{"compound": "ordered RuTe₁.₂₅Se₀.₇₅", "space_group": "R3", "method": "PBE0", "remark": "doubtful: it includes the strain energy of another functional's geometry", "alloy formation enthalpy from the Pa3̄ parent compounds RuTe₂ and RuSe₂ [meV per atom]": 26.32}
{"compound": "ordered RuTe₀.₅Se₁.₅", "space_group": "P2₁", "method": "PBE0", "remark": "doubtful: it includes the strain energy of another functional's geometry", "alloy formation enthalpy from the Pa3̄ parent compounds RuTe₂ and RuSe₂ [meV per atom]": 32.96}